First-principles data

According to r2SCAN-L, a Nb substitutional on Sc in trigonal discandium carbide (space group P-3m1) (1 in 18) (remark: doubtful: it includes the strain energy of another functional's geometry) has an energy of substitution of 0.3 eV.

At the DFT (r2SCAN) level, a Zn substitutional on Ga in tetragonal FeNiGa2 (space group P4/mmm) (1 in 16) shows an energy of substitution of 0.1 eV.

At the SevenNet-l3i5 (machine-learned potential) level, a La substitutional on Ca in rhombohedral Ba3CaPd (space group R-3m) (1 in 7) shows an energy of substitution of 0.6 eV.

At the r2SCAN+rVV10 level, a Pb substitutional on Sb in rhombohedral RbLi2SbBr6 (space group R-3) (1 in 4) shows an energy of substitution of 0.0 eV.

According to r2SCAN+SOC, a Ge substitutional on C (site 3 of 5) in rhombohedral WTi2Si2C5 (space group R3m) (1 in 20) (remark: doubtful: it includes the strain energy of another functional's geometry) has an energy of substitution of 3.7 eV.

According to SevenNet-l3i5 (machine-learned potential), Hf substituting for U in UWB4 (space group Cmmm) (1 in 4) has an energy of substitution of -0.3 eV.

At the DFT-PBEsol level, Sb substituting for Sn in Zr5Sn3P (space group P63/mcm) (1 in 12) shows an energy of substitution of -0.4 eV.

At the r2SCAN+rVV10 level, a Sc substitutional on Bi in alpha-bismuth selenide (1 in 14) shows an energy of substitution of -3.7 eV.

At the TM level, Sn substituting for Si (site 3 of 5) in 15R-SiC (space group R3m) (1 in 20) (remark: doubtful: it includes the strain energy of another functional's geometry) shows an energy of substitution of 3.0 eV.

At the DFT (LDA) level, a Co substitutional on Rh in rhombohedral Hf2Ti3Rh (space group R-3m) (1 in 4) (remark: doubtful: it includes the strain energy of another functional's geometry) shows an energy of substitution of 0.9 eV.

At the DFT-PBEsol level, a S substitutional on P in orthorhombic ZrIrP (space group Pnma) (1 in 8) shows an energy of substitution of 1.3 eV.

According to DFT (r2SCAN), a Sb substitutional on Co in Heusler TaCo2Al (1 in 16) has an energy of substitution of 3.9 eV.

According to vdW-DF3-opt1, a Pb substitutional on Ge in cubic HfRu2Ge (space group Fm-3m) (1 in 8) (remark: doubtful: it includes the strain energy of another functional's geometry) has an energy of substitution of 1.8 eV.

At the DFT-PBEsol level, a Bi substitutional on Hf in tetragonal ordered Hf0.2Ti0.8N (space group I4/mmm) (1 in 5) shows an energy of substitution of 9.0 eV.

At the PET-OMat-S (machine-learned potential) level, Ir substituting for Cu in delafossite CuInO2 (space group R-3m) (1 in 13) shows an energy of substitution of 2.9 eV.

At the DFT (r2SCAN) level, a C substitutional on P in orthorhombic LaPt2SnP (space group Cmme) (1 in 6) shows an energy of substitution of 3.6 eV.